We ran DFT (PBEsol) on monoclinic BiAgPd3(010) in P21/m, no. 11 and found that its E_vac − E_F is 4.7 eV.